According to rev-vdW-DF2, SiH3SiH2* dissociation into SiH3* and SiH2* on Ru(0001) (remark: this method missed its lab check; an adsorbate has partly split) has an activation energy from the adsorbed reactant of 0.30 eV.
According to r²SCAN+rVV10//rev-vdW-DF2, NH3* dissociation to NH2* + H* on NH/Mo(110) with 12.5 NH species/nm² (1.12 nm² cell) (remark: the same calculation in rev-vdW-DF2 missed its lab check on clean surfaces' barriers) has an activation energy from the adsorbed reactant of 1.09 eV, a transition-state energy relative to the separately adsorbed products of 1.59 eV, a TS energy vs. gas-phase reactant of 0.44 eV and a coverage-induced shift of the transition-state energy from its clean-surface value, both relative to the gas phase of 0.87 eV.
At the optB88-vdW//rev-vdW-DF2 level, the reaction SiHCl3* → SiCl3* + H* on Si-terminated PtSi(011) (axes b < a < c) (remark: the same calculation in rev-vdW-DF2 missed its lab check) shows an activation energy from the adsorbed reactant of 0.38 eV and a TS energy vs. gas-phase reactant of -0.11 eV.
At the optB88-vdW//rev-vdW-DF2 level, bond cleavage in P2* to give 2 P* at the IrSi(011) surface terminated by Si atoms (Miller indices for b < a < c) (remark: the same calculation in rev-vdW-DF2 missed its lab check) shows an activation energy from the adsorbed reactant of 0.89 eV.
According to optB88-vdW//rev-vdW-DF2, the reaction Al(CH3CH(CH2)CH3)2(CH3O)* → Al(CH3CH(CH2)CH3)(CH3O)* + CH3CH(CH2)CH3* on Al-terminated Al3Ta(110) (remark: the same calculation in rev-vdW-DF2 missed its lab check; a bond is so stretched that an adsorbate may be little more than its pieces; the path may not begin at the reactant's pose; the top lies below the separated reactants or products) has an activation energy from the adsorbed reactant of 0.14 eV.
At the optB88-vdW//rev-vdW-DF2 level, the reaction TaNI4* → TaNI3* + I* on N-terminated ε-TaN(10-11) (remark: the same calculation in rev-vdW-DF2 missed its lab check) shows an activation energy from the adsorbed reactant of 0.01 eV.
At the optB88-vdW//rev-vdW-DF2 level, the surface reaction Al(CH3)I_ads → AlI_ads + CH3_ads on Al3Ti(110), Al termination (remark: the same calculation in rev-vdW-DF2 missed its lab check; the top lies below the separated reactants or products) shows an activation energy from the adsorbed reactant of 0.46 eV.
At the RPBE//rev-vdW-DF2 level, HN(CH3)2(ads) → N(CH3)2(ads) + H(ads) on Al-terminated γ-TiAl(110) shows an activation energy from the adsorbed reactant of 1.25 eV and a TS energy vs. gas-phase reactant of 0.69 eV.
At the r²SCAN+rVV10//rev-vdW-DF2 level, the reaction CHC* → CH* + C* on Ni/Si-terminated NiSi(010) (axes b < a < c) (remark: the same calculation in rev-vdW-DF2 missed its lab check; the saddle has no imaginary mode on a rigid slab; the barrier may be too low, as DFT didn't follow the whole path) shows an activation energy from the adsorbed reactant of 0.82 eV.
At the RPBE//rev-vdW-DF2 level, the reaction RhHF5* → RhF5* + H* on Rh(111) shows an activation energy from the adsorbed reactant of 0.07 eV.
According to optB88-vdW//rev-vdW-DF2, the reaction Mo(CO)6* → Mo(CO)5* + CO* on Si-terminated tetragonal MoSi2(112) precovered with 2.4 Cl per nm² (1.65 nm² cell) (remark: the same calculation in rev-vdW-DF2 missed its lab check on clean surfaces' barriers) has an activation energy from the adsorbed reactant of 0.85 eV, a transition-state energy relative to the separately adsorbed products of 1.42 eV and a TS energy vs. gas-phase reactant of 0.14 eV.
According to rev-vdW-DF2, the reaction CH3N(C)CH2CH* → CH3N(C)CH2C* + H* on Al/Co-terminated CoAl(110) (remark: this method missed its lab check; the program warned about an electronic state) has an activation energy from the adsorbed reactant of 0.09 eV.
At the rev-vdW-DF2 level, the reaction Al(CH3)(Cp)* → Al(Cp)* + CH3* on Al/Rh-terminated RhAl(110) (remark: this method missed its lab check) shows an activation energy from the adsorbed reactant of 1.19 eV.
According to r²SCAN+rVV10//rev-vdW-DF2, the reaction C2* → 2 C* on Cu(111) (remark: the same calculation in rev-vdW-DF2 missed its lab check; only an estimate, as no saddle converged; the top lies below the separated reactants or products) has an activation energy from the adsorbed reactant of 2.83 eV.
According to r²SCAN+rVV10//rev-vdW-DF2, the reaction SiCl* → Cl* + Si* on Si-terminated HfSi(210) (axes b < c < a) (remark: the same calculation in rev-vdW-DF2 missed its lab check) has an activation energy from the adsorbed reactant of 0.17 eV.
At the optB88-vdW//rev-vdW-DF2 level, the elementary step CCHCHCCCH2CC* + * → CCHCHCCCHCC* + H* on Ir(211) (remark: the same calculation in rev-vdW-DF2 missed its lab check) shows an activation energy from the adsorbed reactant of 1.14 eV.